First-principles data

Within r2SCAN+rVV10//rev-vdW-DF2, the solid-to-gas transition of Pt2(CO)2Cl4 (P42/m phase, molecular solid, 2 formula units in each primitive cell) (remark: the same calculation in rev-vdW-DF2 missed its lab check on differences between like compounds) is found to have a static sublimation energy (no vibrations) of 91.7 kJ/mol and a sublimation enthalpy at 298 K of 87.0 kJ/mol.
solid Cu3(C11H24N3)2(NMe2) (C11H24N3 has SMILES CN(C)C(=NC(C)(C)C)[N-]C(C)(C)C) (molecular crystal, space group P21/c, 4 formula units per primitive cell) was studied in r2SCAN+rVV10//rev-vdW-DF2 (remark: the same calculation in rev-vdW-DF2 missed its lab check on differences between like compounds), where its static sublimation energy (no vibrations) equals 156.2 kJ/mol and its sublimation enthalpy at 298 K (estimated as the static energy minus 2RT) equals 151.2 kJ/mol.
solid Gd(bipy)(S2CNEt2)3 (P21/c phase, molecular solid, 4 formula units in each primitive cell) was studied in rev-vdW-DF2 (remark: this method missed its lab check on differences between like compounds; this functional's sublimation energies depend on the pseudopotentials), where its static sublimation energy (no vibrations) equals 267.4 kJ/mol, its sublimation enthalpy at 298 K (estimated as the static energy minus 2RT) equals 262.5 kJ/mol, its energy to separate the crystal into unrelaxed molecules equals 289.2 kJ/mol and its energy change of a free molecule on relaxing from its shape in the crystal equals -21.7 kJ/mol.
Within rev-vdW-DF2, the sublimation 1/2 Al2(CH2SiMe3)4(dmae)2(s) → AlC12H32NOSi2(g) (CH2SiMe3 has SMILES C[Si](C)(C)[CH2-]) (hypothetical C2/c molecular crystal with 2 formula units in the primitive cell, packing taken from the In analog) (remark: this method missed its lab check on differences between like compounds; this functional's sublimation energies depend on the pseudopotentials) is found to have a static sublimation energy (no vibrations) of 148.9 kJ/mol and a sublimation enthalpy at 298 K (estimated as the static energy minus 2RT) of 143.9 kJ/mol.
the sublimation Mg2(C9H21Si2)4(s) → Mg2(C9H21Si2)4(g) (C9H21Si2 has SMILES C[Si](C)(C)C=C[CH-][Si](C)(C)C) (crystallizing as discrete molecules in P21, with Z = 2 for the primitive cell) was studied in rev-vdW-DF2 (remark: this method missed its lab check on differences between like compounds; this functional's sublimation energies depend on the pseudopotentials), where its static sublimation energy (no vibrations) equals 206.7 kJ/mol, its sublimation enthalpy at 298 K (estimated as the static energy minus 2RT) equals 201.7 kJ/mol, its energy to separate the crystal into unrelaxed molecules equals 224.4 kJ/mol and its energy change of a free molecule on relaxing from its shape in the crystal equals -17.7 kJ/mol.
solid La(C13H28N3)3 (C13H28N3 has SMILES CC(C)N=C([N-]C(C)C)N(C(C)C)C(C)C) (hypothetical P21/c molecular crystal with 4 formula units in the primitive cell, packing taken from the Ce analog) was studied in r2SCAN-D4//rev-vdW-DF2 (remark: the same calculation in rev-vdW-DF2 missed its lab check on differences between like compounds), where its static sublimation energy (no vibrations) equals 156.1 kJ/mol, its sublimation enthalpy at 298 K (estimated as the static energy minus 2RT) equals 151.1 kJ/mol and its D4 dispersion part of the static sublimation energy equals 124.1 kJ/mol.
Within r2SCAN-D4//rev-vdW-DF2, solid Cr(C14H24N)2 (C14H24N has SMILES Cc1c(C(C)(C)C)[n-]c(C(C)(C)C)c1C) (P21/c phase, molecular solid, 4 formula units in each primitive cell) (remark: the same calculation in rev-vdW-DF2 missed its lab check on differences between like compounds) is found to have a static sublimation energy (no vibrations) of 111.8 kJ/mol, a sublimation enthalpy at 298 K (estimated as the static energy minus 2RT) of 106.8 kJ/mol and a D4 dispersion part of the static sublimation energy of 87.2 kJ/mol.
solid Os(C5H4Br)(C5H5) (C5H4Br has SMILES Brc1ccc[cH-]1) (hypothetical P21/m molecular crystal with 2 formula units in the primitive cell, packing taken from the Ru analog) was studied in r2SCAN+rVV10//rev-vdW-DF2 (remark: the same calculation in rev-vdW-DF2 missed its lab check on differences between like compounds), where its static sublimation energy (no vibrations) equals 106.8 kJ/mol and its sublimation enthalpy at 298 K equals 101.3 kJ/mol.
solid Fe(C11H16N)2 (C11H16N has SMILES c1cc[c-](CN2CCCCC2)c1) (molecular crystal, space group P21/c, 2 formula units per primitive cell) was studied in PBE0-D4//rev-vdW-DF2 (remark: the same calculation in rev-vdW-DF2 missed its lab check on differences between like compounds), where its static sublimation energy (no vibrations) equals 130.3 kJ/mol, its sublimation enthalpy at 298 K equals 126.1 kJ/mol and its D4 dispersion part of the static sublimation energy equals 136.5 kJ/mol.
solid Er(C11H24N3)(C5H5)2 (C11H24N3 has SMILES CC(C)[N-]C(=NC(C)(C)C)NC(C)C) (crystalline molecular solid, Pbca phase, Z = 8 per primitive cell) was studied in r2SCAN-D4//rev-vdW-DF2 (remark: the same calculation in rev-vdW-DF2 missed its lab check on differences between like compounds), where its static sublimation energy (no vibrations) equals 120.1 kJ/mol, its sublimation enthalpy at 298 K (estimated as the static energy minus 2RT) equals 115.1 kJ/mol and its D4 dispersion part of the static sublimation energy equals 79.1 kJ/mol.
Within rev-vdW-DF2, solid Dy(hfac)3(C4H6N2)2 (C4H6N2 has SMILES Cn1ccnc1) (molecular crystal, C2/c, Z = 2 (primitive cell), ordered model of the disordered structure) (remark: this method missed its lab check on differences between like compounds; the volume may be wrong, to judge by measurements; this functional's sublimation energies depend on the pseudopotentials) is found to have a static sublimation energy (no vibrations) of 165.8 kJ/mol, a sublimation enthalpy at 298 K of 158.9 kJ/mol, an energy to separate the crystal into unrelaxed molecules of 181.2 kJ/mol and an energy change of a free molecule on relaxing from its shape in the crystal of -15.4 kJ/mol.
Within r2SCAN-D4//rev-vdW-DF2, the sublimation Al2(C8H18As)2(Et)4(s) → Al2(C8H18As)2(Et)4(g) (C8H18As has SMILES CC(C)(C)[As-]C(C)(C)C) (hypothetical P2/c molecular crystal with 2 formula units in the primitive cell, packing taken from the In analog) (remark: the same calculation in rev-vdW-DF2 missed its lab check on differences between like compounds) is found to have a static sublimation energy (no vibrations) of 134.6 kJ/mol, a sublimation enthalpy at 298 K (estimated as the static energy minus 2RT) of 129.6 kJ/mol and a D4 dispersion part of the static sublimation energy of 97.8 kJ/mol.